Calculated properties

PET-OMat-S+D3(BJ) (machine-learned potential) gives Mg₂HgZn₅Se₈ (space group P3m1, no. 156) an enthalpy of formation of -0.7 eV/atom.

r²SCAN gives ordered Ga₀.₇₅Al₀.₂₅P (space group R3m, no. 160) a lowest ω_opt(Γ) (< 0 if imaginary) of 68.72 cm-1, a directionally averaged lattice thermal conductivity κL at 300 K of 54.87 W/m-K, a lattice thermal conductivity κ⊥ (normal to c) at 300 K of 61.40 W/m-K and a mean κ_lat of the monoisotopic crystal at T = 300 K of 57.10 W/m-K.

r²SCAN gives Ag3AuSn2 (space group P-3m1) a DOS within ~0.2 eV of EF of 0.319 states/eV per atom, a free-carrier plasma energy averaged over all directions of 7.044 eV, an intraband plasma frequency ωp (E ∥ ab) of 6.856 eV, a c-axis Drude plasma frequency of 7.406 eV, a ρ × λ (directional average) of 11.06 10⁻¹⁶ Ω m² and an ab-plane ρ × λ of 11.44 10⁻¹⁶ Ω m².

MACE-MPA-0 (machine-learned potential) gives CuInAl₃GaO₈ (space group R3m, no. 160) a G_VRH of 67.40 GPa, a polycrystalline Young's modulus (Hill) of 178.8 GPa, a maximum zone-centre vibrational frequency of the computational cell of 720.0 cm-1, a mixing energy relative to CuInAl₄O₈ and CuInGa₄O₈ in the F4̄3m structure of 2.960 meV/atom, a Poisson's ratio (Voigt–Reuss–Hill average) of 0.326 and an isotropic aggregate VP of 7.114 km s⁻¹.

GGA-PBEsol gives RbTaO₃ (space group Cmmm, no. 65) (remark: doubtful) a reciprocal of the direction-averaged inverse hole effective mass of 2.172 mₑ.

GGA-PBEsol predicts that Zr₄AlB₇ (space group P6̄m2, no. 187) has an enthalpy of formation of -0.8 eV/atom.

r²SCAN predicts that K2NaAsBr2Cl4 (space group I4/mmm) (remark: doubtful: two programs disagree under PBEsol) has a reciprocal of the direction-averaged inverse hole effective mass of 2.466 mₑ.

r2SCAN+SOC predicts that PdIn (space group P213) has a DOS within ~0.2 eV of EF of 0.275 states/eV per atom.